Simulation summary

- B59N41 glass (ρ = 3.317 g/cm³): r2SCAN meta-GGA (remark: a learned potential made the glass) static relative permittivity 10.569
- amorphous Sn49Ga40In11 oxide: r2SCAN+rVV10 (remark: a learned potential made the glass) harmonic phonon specific heat at 500 K 0.481 kJ/(kg K), harmonic phonon specific heat at 600 K 0.497 kJ/(kg K)